Calculated properties

When the dissociation of adsorbed CH3CH into adsorbed CH2CH and H on Ir(100) is calculated with RPBE//rev-vdW-DF2 (remark: not checked against measurements), the ΔE_rxn (species adsorbed separately) is -0.25 eV.
When CH2CH2NH2(ads) → CHCH2NH2(ads) + H(ads) on CoSi2(110) with mixed Co/Si termination is calculated with r2SCAN+rVV10//rev-vdW-DF2 (remark: not checked against measurements), the ΔE_rxn (species adsorbed separately) is 0.05 eV.
We ran rev-vdW-DF2//r2SCAN+rVV10 on the reaction O-Sb(NMe2)2* + H2O → O-Sb(NMe2)(OH)* + HNMe2 (co-reactant's ligand exchange; following O-H* + Sb(NMe2)3 → O-Sb(NMe2)2* + HNMe2; the grafted Sb is bonded to one O of the surface) on α-cristobalite SiO2(101) terminated by 4.9 non-geminal single silanol groups per nm² (1.63 nm² cell) (remark: not checked against measurements; other bonds change too) and found that its ΔE_rxn from the separated reactants to the separated products is -0.26 eV, its reaction energy from separated reactants to adsorbed products, before desorption is -0.68 eV and its energy cost of desorbing the gaseous product from the surface is 0.42 eV.
When the surface step Hhfac(a) → hfac(a) + H(a) on a Rh(100) slab (Hhfac: hexafluoroacetylacetone (enol), hfac: hexafluoroacetylacetonate) is calculated with optB88-vdW//rev-vdW-DF2 (remark: not checked against measurements), the ΔE_rxn (species adsorbed separately) is 0.00 eV.
When the step C2H5* → CH3* + CH2* on the (001) surface of η2-CuAl (b < c < a) with Al/Cu termination is calculated with RPBE//rev-vdW-DF2 (remark: not checked against measurements), the ΔE_rxn (species adsorbed separately) is 0.08 eV.
We ran r2SCAN+rVV10//rev-vdW-DF2 on cleavage of Al(C2H5)3Br* into Al(C2H5)3* + Br* on a D0₂₃ ZrAl3(110) slab terminated by Al (remark: this method puts whole depositions too far uphill) and found that its ΔE_rxn (species adsorbed separately) is -0.69 eV.
When the reaction Ru(dmpd)2* + O* → Ru(dmpd)* + CH3C(CH2)CHC(CH3)CH2O* on Ru(0001) (dmpd: 2,4-dimethylpentadienyl) is calculated with r2SCAN+rVV10//rev-vdW-DF2 (remark: this method puts whole depositions too far uphill), the ΔE_rxn (species adsorbed separately) is -2.07 eV.
When the reaction C(CH3)3* → H* + CH2C(CH3)2(g) (β-hydride elimination; the group's β H atom goes to the Ge atom that bore the alkyl) at the two atoms of one dimer (Ge-C(CH3)3 and Ge-H) on 2×1-reconstructed Ge(001), otherwise H-terminated (2.56 nm² cell) is calculated with HSE06-D3(BJ)//r2SCAN+rVV10 (remark: not checked against measurements), the ΔE to the non-interacting products (reaction energy) is 1.49 eV.
We ran optB88-vdW//rev-vdW-DF2 on the reaction Cu(P(CH3)3)(Cp)* → Cu(P(CH3)3)* + (Cp)* on Al/Cu-terminated θ-CuAl2(101) (remark: this method puts whole depositions too far uphill; a bond is so stretched that an adsorbate may be little more than its pieces) and found that its ΔE_rxn (species adsorbed separately) is -0.83 eV.
We ran RPBE//rev-vdW-DF2 on the reaction AlH(iPr-amd)* → AlH* + iPr-amd* on Co(0001) (iPr-amd: N,N'-diisopropylacetamidinate) (remark: this method puts whole depositions too far uphill) and found that its ΔE_rxn (species adsorbed separately) is -0.26 eV.